Simulation summary

Task: estimate the PBEsol result for NbPO5 (P4/nmm).
Answer: computed widest gap near the Fermi level 3.228 eV and computed gap between filled and empty levels 3.228 eV

Q: What does LDA give for tetragonal N2ScY(110) surface (P4/mmm) (4.7 Å film)?
A: The electron affinity is 2.9 eV.

Task: estimate the PBE0@PBE result for a sulfur atom occupying a selenium lattice site (site 1 of 3) in trigonal ordered W0.5Mo0.5Se1.5Te0.5 (P3m1) (1 in 12).
Answer: computed widest gap near the Fermi level 1.734 eV and computed gap between filled and empty levels 1.734 eV

Q: What does AM05 give for a (010) film of MoTaW (about 14 Å thick (on the ordered crystal's own axes))?
A: The work function is 4.4 eV.